Simulation summary

DFT (r2SCAN) predicts that TaGa3 in I4/mmm has a resistivity at 300 K (a) of 26 μΩ cm and a resistivity at 300 K (c) of 31 μΩ cm.
r²SCAN+SOC predicts that electrons in ZnSiSb2 in I-42d (remark: The undoped crystal's own electrons and holes change the coefficient by 10 μV/K or more up to 10¹⁹ per cm³ at 900 K, and the second set's often at heavier doping and lower temperature too. Those values hang on the gap, and on giving electrons and holes the same relaxation time. r2SCAN usually makes a gap too narrow. HSE06 gives these bands a gap of 1.02 eV) has a Seebeck coefficient at 600 K (doping 1e+18 per cm³) of -610 μV/K, a Seebeck coefficient at 600 K (doping 1e+19 per cm³) of -417 μV/K, a Seebeck coefficient at 600 K (doping 1e+20 per cm³) of -232 μV/K and a Seebeck coefficient at 600 K (doping 1e+21 per cm³) of -91 μV/K.
r²SCAN+rVV10 predicts that InNaK2As2 in No. 72 has a highest phonon frequency of 223 cm-1, a highest longitudinal phonon frequency at gamma of 223 cm-1, a mean phonon frequency of 125 cm-1, a Debye temperature of the mean phonon frequency of 239 K, a widest phonon gap of 0 cm-1 and a zero point energy of 23.2 meV/atom.
r²SCAN+rVV10 predicts that SnBa4Sb4 in No. 137 (600 K) has a lattice thermal conductivity of 0.62 W/(m K), an isotopically pure lattice thermal conductivity of 0.62 W/(m K), a lattice thermal conductivity in 100 nm grains of 0.51 W/(m K), a lattice thermal diffusivity of 0.62 mm²/s, an isochoric heat capacity of 1.00 MJ/(m³ K) and a heat capacity weighted anharmonic linewidth percent of frequency of 5.0.